First-principles data

RhCl(CO) adsorbed on Si-terminated MnP-type RhSi(011) (axes b < a < c) precovered with 15.2 Si per nm² (1.58 nm² cell) was studied in rev-vdW-DF2 (remark: an adsorbed state may be short-lived), where its nearest-neighbour Rh_ads–Si_surf distance equals 2.30 angstrom, its nearest-neighbour Cl_ads–Si_surf distance equals 2.20 angstrom, its Rh-C bond length of the adsorbed species equals 1.87 angstrom, its C-O bond length of the adsorbed species equals 1.16 angstrom and its Rh-Cl bond length of the adsorbed species equals 2.58 angstrom.